When the band of the Si-O stretch of OH bonded to Si (mixed with the motion of the slab's own bonds; bend of OH bonded to Hf and Si; 5 modes per cell) at the reacting site after the step O-H* + Hf(OMe)4 → O-Hf(OMe)3* + MeOH on α-cristobalite SiO2(101) with a single-silanol density of 4.9 nm⁻² (computational cell 1.6 nm² in area) is calculated with rev-vdW-DF2 (remark: such values missed their lab check in r2SCAN+rVV10; the product may have lower forms), the mean harmonic wavenumber weighted by IR intensity is 947 1/cm.